Simulation summary

With r2SCAN, we obtain for a two-dimensional crystal of monoclinic ScHfTe4 in P2/m, No. 10 (2 monolayers) an electronic density of states near the Fermi level (within about 0.2 eV) of 0.392 states/eV per atom.

Calculations on a (1 1 0)-oriented surface of orthorhombic ScPt2Si in Cmcm, No. 63 (6.9-Å-thick slab) with mBEEF (remark: doubtful: it includes the strain energy of another functional's geometry) yield an E_surf of 2.01 J m-2.

With HSE06, we obtain for a (0 0 1)-oriented surface of orthorhombic ScIrAl2 in Cmcm, No. 63 (10.5-Å-thick slab) a calculated band gap E_g of 0.00 eV.

With HSE06, we obtain for the (010) surface of Sc3AsTe in P21/m (3.9 Å film) (remark: doubtful: it includes the strain energy of another functional's geometry) an E_surf of 1.01 J m-2.

Calculations on a (10-11)-oriented surface of hexagonal FePt3 in P6_3/mmc, No. 194 (9.7-Å-thick slab) with r2SCAN yield a total magnetic moment per atom of 1.15 μ_B/atom.

Calculations on U2N2Te in I4/mmm with HSE06 yield an electronic density of states near the Fermi level (within about 0.4 eV) of 0.097 states/eV per atom, a spin polarization near E_F of 98.21 % and a maximum local spin moment of 1.537 μ_B.

With SevenNet-l3i5 (machine-learned potential), we obtain for the point defect V(Zn)^× in tetragonal Ni3Zn in I4/mmm, No. 139 (32-atom simulation cell, Ni-rich chemical potentials) a defect formation energy of 1.44 eV.

Calculations on the point defect Al(As)^× (site 5 of 7) in triclinic In3Ga3AlAs7 in P1, No. 1 (28-atom cell, μ_i = μ_i(pure element)) with r2SCAN+SOC (remark: doubtful: it includes the strain energy of another functional's geometry) yield a defect formation energy of 2.70 eV.

Calculations on the point defect K(Sr) (3-fold site) in monoclinic Sr2Ag in C2/m, No. 12 (substitution level 1/24) with r2SCAN yield a length of lattice vector a of 14.31 Å, a b-axis lattice constant of 4.382 Å, a c-axis lattice parameter of 9.600 Å, a mean distance between the dopant and its 3 nearest neighbours of 3.525 Å and a ΔV/V (per-atom volumes) of 0.422 %.

With LDA, we obtain for the (100) surface of Cu2CdSiS4 in I-42m (5.4 Å film) an E_surf of 0.97 J m-2.

With HISS, we obtain for the (111) surface of Co8N in Fm-3m (12.3 Å film) (remark: doubtful: this k-mesh is coarse for a metal) a workfunction of 4.68 eV.

With HSE06, we obtain for Ti substituting for Cr in HfWCr4 in F-43m (1 in 16) an electronic density of states near the Fermi level (within about 0.4 eV) of 0.501 states/eV per atom.

With PBEsol, we obtain for monoclinic Hf2NiGeSi in C2/m, No. 12 (remark: without LO-TO splitting) a top zone-centre optical mode of 429 cm^-1.

Calculations on MnIrCoAl in F-43m with LDA yield a total magnetic moment per atom of 1.00 μ_B/atom.

With PBEsol, we obtain for a (10-10)-oriented surface of hexagonal CoSn8 in P-62m, No. 189 (6.9-Å-thick slab) a workfunction of 4.18 eV.

With N12, we obtain for orthorhombic Ta2RuCo2Ni3 in Amm2, No. 38 (remark: doubtful) a V/N of 12.2 Å³/atom.